{"compound": "AlZn3", "space_group": "P6_3/mmc", "method": "r²SCAN", "calculated bandgap energy [eV]": 0.00}
{"compound": "TiBiSc2O6", "space_group": "R3", "method": "HSE06", "maximum site-projected spin moment [μ_B]": 0.515}
{"compound": "Mg4SnGeSi2N8", "space_group": "P1", "method": "PET-MAD-S 1.6 (machine-learned potential)", "ΔH_f [eV atom⁻¹]": -0.99}
{"compound": "W2Re(001) surface", "space_group": "Fmmm", "system": "6.6 Å film", "method": "LDA", "average nearest-neighbor distance ⟨d_NN⟩ [Å]": 2.626, "geometric slab thickness excluding atomic radii [Å]": 4.234, "separation of the closest pair of atoms [Å]": 2.626}